First-principles data

When the reaction H2O(g) → OH* + H* (dissociative adsorption) at neighbouring atoms of two dimers in one row (bare Ge and bare Ge) on clean Si(001)-2×1 (2.36 nm² cell) is calculated with r2SCAN+rVV10 (remark: a state with two lone dangling bonds may have a lower, spin-polarized form), the O-Ge bond length of the newly formed bond in the product is 1.80 Å and the H-Ge bond length of the newly formed bond in the product is 1.53 Å.